Simulation summary

- cubic lithium orthothiophosphate (Li3PS4) (space group I-43m, No. 217): r2SCAN+rVV10 ΔEf -1.01 eV atom⁻¹